Compound & Space group & Functional & Remark & Mixing enthalpy with respect to Imm2 TaNb₂WS₈ and Imm2 TaNb₂WO₈ [meV per atom] \\
\hline
monoclinic WNb₂TaS₂O₆ & Cm, monoclinic & optB88-vdW & doubtful: it includes the strain energy of another functional's geometry & 16.12 \\